{"formula": "Bi1 Br1 O2 Sr1", "sg": "P2₁/m", "case": "(010) surface, 8.5-Å-thick slab", "xc": "HSE12", "computed smallest direct gap [eV]": 4.615}
{"formula": "As1 P1 Sr2 Zn1", "sg": "Cmc2₁", "case": "(110) surface, 8.2-Å-thick slab", "xc": "HISS", "computed smallest direct gap [eV]": 1.822}